DFT results

When trigonal HfZr2O6 (P-3m1) is calculated with r²SCAN, the lattice constant a is 3.587 Å, the lattice constant c is 8.786 Å, the density is 7.751 g/cm³ and the mean distance to the nearest neighbour is 2.187 Å.